Computed values

formula  symmetry  case  theory  remark  Q at fixed vacancy concentration [eV]
NbC  Fm-3m, #225  vacancy-assisted Au migration, replacing niobium, with a niobium-site vacancy as its partner  RPBE on r2SCAN geometries  the same calculation in r2SCAN missed its lab check; the ideal crystal is unstable in this method; an upper bound  2.06
WSi2  I4/mmm  K migration by the vacancy mechanism, on Si's site, paired with a vacancy of Si  PBEsol on r2SCAN geometries  the same calculation in r2SCAN missed its lab check; may not be converged with the cell's size  0.31
Mo3Si  Pm-3n, #223  vacancy-assisted Sb migration, replacing molybdenum, with a molybdenum-site vacancy as its partner  r²SCAN  this method missed its lab check; an upper bound  1.38
Ni2Al3  P-3m1  Os migration by the vacancy mechanism, on Al's site, paired with a vacancy of Al  PBEsol on r2SCAN geometries  the same calculation in r2SCAN missed its lab check  1.13
HfC  Fm-3m, #225  vacancy-assisted Si migration, replacing hafnium, with a hafnium-site vacancy as its partner  r²SCAN  this method missed its lab check; a lower path may be missing  2.21
ZrN  Fm-3m  La migration by the vacancy mechanism, on Zr's site, paired with a vacancy of Zr  PBEsol on r2SCAN geometries  the same calculation in r2SCAN missed its lab check  4.30
TiAl3  I4/mmm, #139  vacancy-assisted Sb migration, replacing aluminum, with an aluminum-site vacancy as its partner  PBEsol on r2SCAN geometries  the same calculation in r2SCAN missed its lab check; an upper bound  0.51
RuAl  Pm-3m, #221  vacancy-assisted Sc migration, replacing aluminum, with an aluminum-site vacancy as its partner  RPBE on r2SCAN geometries  the same calculation in r2SCAN missed its lab check; a structure wasn't relaxed in its final electronic state; an upper bound; the vacancy wasn't relaxed in its final electronic state  2.89
RuSi  Pm-3m, #221  vacancy-assisted Cu migration, replacing silicon, with a silicon-site vacancy as its partner  PBEsol on r2SCAN geometries  the same calculation in r2SCAN missed its lab check; may not be converged with the cell's size  2.54
RhSi  Pnma, #62  vacancy-assisted Ga migration, replacing silicon, paired with a silicon vacancy, b the shortest and c the longest axis  r²SCAN  this method missed its lab check  0.80